At the DD-PBE0 on HSE06 geometries level, cadmium on a lattice site (CdSi) in diamond cubic Si (Fd-3m) (charge 0, spin 1, about C3v symmetry, nucleus: Si with 4 Si at 2.33 to 2.36 Å, 4.71 Å from the atom with the most spin, mean of 3 alike) (remark: the ground state is unsure) shows a net spin on the atom (in its Voronoi cell) of 0.014 electrons.